Simulation summary

crystal; case; theory; remark; shortest Si-Ti distance from the solute [Å]; shortest Si-Al distance from the solute [Å]; shortest Si-Cu distance from the solute [Å]; Voronoi atomic volume of segregated Si [Å^3]
Si substituting for Cu at the coincidence interface of Al-terminated θ-CuAl2(001) with Ti(0001); lowest-energy site, 1 solute per 1.08 nm², 3:15 coincidence of surface cells, 15° rotation, Ti strained 0.1% and -3.6%; DFT (r2SCAN); "an idealized interface, with no sites tried inside the Ti; the partner has distorted; the host has moments that may be an artifact; the interface was relaxed in a higher electronic state"; 2.50; 2.52; 2.67; 15.7